W (110), bare, tetrakis(dimethylamido)molybdenum adsorbed on a full inhibitor layer of bis(dimethylamino)dimethylsilane (bound by SiMe2(NMe2)2 → SiC4H12N* + C2H6N*; 1.3 per nm²), surface cell area 1.48 nm²; r²SCAN+rVV10; minimum distance between hydrogen atoms of the molecule and hydrogen atoms of the inhibitors: 2.16 Å; z-position of the precursor Mo relative to the top heavy atom of the undisturbed layer: 3.4 Å; net Bader charge on the adsorbed molecule: 0.13 e
Ru (0001), bare, bis(ethylcyclopentadienyl)ruthenium adsorbed on a full inhibitor layer of 3-hexyne (bound by hexyne → C6H9* + ½ H2; 3.2 per nm²), less one molecule per cell,, surface cell area 1.57 nm²; r²SCAN+rVV10; minimum distance between hydrogen atoms of the molecule and hydrogen atoms of the inhibitors: 2.10 Å; z-position of the precursor Ru relative to the top heavy atom of the undisturbed layer: 3.0 Å; net Bader charge on the adsorbed molecule: 0.01 e
bare TiN(100), tricarbonyl(cycloheptatriene)molybdenum adsorbed on a full inhibitor layer of butylphosphonic acid (bound by BuPO3H2 → PC4H10O3* + ½ H2; 5.6 per nm²), less one molecule per cell,, 1.78 nm² cell; r²SCAN+rVV10 (remark: its electronic state is in doubt); minimum distance between hydrogen atoms of the molecule and hydrogen atoms of the inhibitors: 2.14 Å; z-position of the precursor Mo relative to the top heavy atom of the undisturbed layer: 2.5 Å; net Bader charge on the adsorbed molecule: -0.08 e
a-SiO2 (4.1 OH/nm²), tetrakis(dimethylamido)titanium adsorbed on a full inhibitor layer of bis(dimethylamino)dimethylsilane (bound by SiMe2(NMe2)2 + H* → SiC4H12N* + C2H7N; 2.1 per nm²), less one molecule per cell,, surface cell area 1.45 nm²; r²SCAN+rVV10 (remark: one patch of a glass that a learned potential made; the reference layer relaxed to a lower form; the slab has a lower form); minimum distance between hydrogen atoms of the molecule and hydrogen atoms of the inhibitors: 2.20 Å; z-position of the precursor Ti relative to the top heavy atom of the undisturbed layer: 0.8 Å; net Bader charge on the adsorbed molecule: 0.01 e